| formula | space group | functional | calculated Eg [eV] |
|---|---|---|---|
| HgZn3S2Se2 | Pm, #6 | HISS | 2.32 |